Calculated properties

With r2SCAN+rVV10//rev-vdW-DF2, we obtain for the MoO2(C2H4)F/Mo(110) adsorption system (remark: the same calculation in rev-vdW-DF2 missed its lab check) a formation energy w.r.t. Mo(s) + CH4(g) + HF(g) + H2O(g) + H2(g) of -2.88 eV. Calculations on Ru(Me-amd)2 adsorbed on Ru(10-15) (Me-amd: N,N'-dimethylacetamidinate) with RPBE//rev-vdW-DF2 (remark: the same calculation in rev-vdW-DF2 missed its lab check) yield an energy of formation from Ru(s), CH4(g), NH3(g) and H2(g) of 9.38 eV. With RPBE//rev-vdW-DF2, we obtain for CH3N(CH3)CH2CH adsorbed on the Si-terminated CoSi2(111) surface (remark: the same calculation in rev-vdW-DF2 missed its lab check) a formation energy relative to CH4(g), NH3(g) and H2(g) of 4.52 eV. With HISS, we obtain for interstitial O in amorphous InGaZnO4 of low density (5.53 g/cm³) (at a site where it rests at charge 0 as a peroxide ion, with O bonded to Ga at 1.99 Å, Zn at 2.10 Å, Zn at 2.43 Å, and O bonded to Zn at 1.98 Å, Zn at 2.01 Å, Fermi level at the conduction band minimum, against ½O2) (remark: a learned potential made the glass; not checked against measurements, and a related check on crystals missed; one site in one model) an E_f (q = 0) of 0.24 eV and an E_f (q = -2) of -2.66 eV. Calculations on an N vacancy near the interface of SiO2 on the polar faces of GaN (1.3 Å into the GaN from interface 1, the Ga face, (0001), of GaN against SiO2, at a site bonded to 4 Ga, Fermi level at the VBM of GaN, against N2 molecules) with HISS (remark: one site in one model; not checked against measurements) yield an E_f (q = -2) of 11.80 eV and an E_f (q = -3) of 16.40 eV. Calculations on the Si-terminated C49-TiSi2(021) slab (cell edges a < c < b) with adsorbed TiBr with RPBE//rev-vdW-DF2 (remark: the same calculation in rev-vdW-DF2 missed its lab check) yield a reaction energy of formation from solid titanium, gaseous HBr and gaseous H2 of -2.45 eV. With HSE06, we obtain for amorphous indium zinc oxide (2:1 In:Zn) with one O replaced by N (at an O site originally bonded to In at 2.13 Å, In at 2.17 Å, In at 2.18 Å, In at 2.24 Å, Fermi level at the conduction band minimum, against ½N2 and ½O2) (remark: a learned potential made the glass; not checked against measurements, and a related check on crystals missed; one site in one model) an E_f (q = +1) of 4.69 eV and an E_f (q = -1) of 4.42 eV. With optB88-vdW//rev-vdW-DF2, we obtain for Rh(CO)2 adsorbed on Rh(111) precovered with 9.9 O per nm² (1.01 nm² cell) (remark: the same calculation in rev-vdW-DF2 missed its lab check on clean surfaces; the search may have missed a lower arrangement of the layer) an energy of formation from Rh(s), CH4(g), H2O(g) and H2(g) of 3.25 eV and a ΔE_ads relative to the clean surface (positive = weaker adsorption) of 0.83 eV. With RPBE//rev-vdW-DF2, we obtain for adsorbed Co(PF2) on Al/Co-terminated CoAl(110) (remark: the same calculation in rev-vdW-DF2 missed its lab check) an energy of formation from Co(s), HF(g), PH3(g) and H2(g) of -0.80 eV. With HISS, we obtain for a substitutional nitrogen impurity (N_O) in amorphous In-Ga-Zn-O of composition In:Ga:Zn = 5:1:6 (at an O site originally bonded to Ga at 1.82 Å, In at 2.15 Å, In at 2.16 Å, Fermi level at the conduction band minimum, against ½N2 and ½O2) (remark: a learned potential made the glass; not checked against measurements, and a related check on crystals missed; a single hole may be bound too weakly; one site in one model; may include the glass's own relaxation) an E_f (q = 0) of 4.49 eV. Calculations on atomic H adsorbed on Ir(111) precovered with 2.9 CH2CHCH2 per nm² (1.03 nm² cell) with r2SCAN+rVV10//rev-vdW-DF2 (remark: the same calculation in rev-vdW-DF2 missed its lab check on clean surfaces) yield a formation energy with H2(g) as the reference state of -0.67 eV and a ΔE_ads relative to the clean surface (positive = weaker adsorption) of -0.05 eV. Calculations on interstitial H near the interface of Al2O3 on GaN(0001) (0.8 Å into the GaN from interface 2, the N face, (000-1), of GaN against Al2O3, bonded to 1 N at charge +1, bonded to 3 Al at charge -1, Fermi level at the VBM of GaN, against H2 molecules) with r²SCAN (remark: one site in one model; not checked against measurements) yield an E_f (q = +1) of -1.33 eV. With rev-vdW-DF2, we obtain for SiCl2OC(CH3)(CHC(CH3)(O)) adsorbed on Si-terminated IrSi(011) (axes b < a < c) (remark: this method missed its lab check; some starts fell apart, so it may be short-lived) a formation energy relative to CH4(g), H2O(g), SiH4(g), HCl(g) and H2(g) of 0.43 eV. Calculations on Cl occupying the oxygen site in a-Ga2O3 (at an O site originally bonded to Ga at 1.86 Å, Ga at 1.86 Å, Ga at 1.91 Å, Fermi level at the conduction band minimum, against ½Cl2 and ½O2) with r²SCAN (remark: a learned potential made the glass; not checked against measurements; one site in one model) yield an E_f (q = +1) of 3.37 eV. With optB88-vdW//rev-vdW-DF2, we obtain for Rh(Me-amd) adsorbed on Si-terminated MnP-type RhSi(011) (axes b < a < c) (Me-amd: N,N'-dimethylacetamidinate) (remark: the same calculation in rev-vdW-DF2 missed its lab check) an energy of formation from Rh(s), CH4(g), NH3(g) and H2(g) of 2.82 eV. With HSE06, we obtain for amorphous indium gallium oxide (1:5 In:Ga) with one O replaced by Cl (at an O site originally bonded to Ga at 1.87 Å, Ga at 1.91 Å, Ga at 1.92 Å, Fermi level at the conduction band minimum, against ½Cl2 and ½O2) (remark: a learned potential made the glass; not checked against measurements; one site in one model) an E_f (q = +1) of 2.37 eV and an E_f (q = -1) of 4.20 eV. Calculations on atomic Si adsorbed on Si-terminated tetragonal MoSi2(112) precovered with 14.5 O per nm² (1.24 nm² cell) with r2SCAN+rVV10//rev-vdW-DF2 (remark: the same calculation in rev-vdW-DF2 missed its lab check on clean surfaces; the surface itself rearranges; the layer rearranges into a higher form than its reference, and a lower one may exist; the layer has a lower arrangement that the search missed; may include a further rebuilding of the surface) yield a formation energy with SiH4(g) and H2(g) as reference states of 2.11 eV and a ΔE_ads relative to the clean surface (positive = weaker adsorption) of 2.18 eV. Calculations on F_i defect in amorphous In-Ga-Zn oxide, cation ratio In:Ga:Zn = 1:3:2 (at a site where it rests at charge -1 as a fluoride ion, with F bonded to Ga at 1.87 Å, Zn at 2.27 Å, Fermi level at the conduction band minimum, against ½F2) with HISS (remark: a learned potential made the glass; not checked against measurements; one site in one model) yield an E_f (q = -1) of -3.88 eV. Calculations on a substitutional fluorine impurity (F_O) in amorphous In-Ga-Zn-O of composition In:Ga:Zn = 2:1:2 (at an O site originally bonded to Ga at 1.94 Å, Zn at 1.98 Å, Zn at 1.99 Å, In at 2.22 Å, Fermi level at the conduction band minimum, against ½F2 and ½O2) with HISS (remark: a learned potential made the glass; not checked against measurements; one site in one model; in a larger cell the conduction band may take its electrons) yield an E_f (q = -1) of 1.66 eV.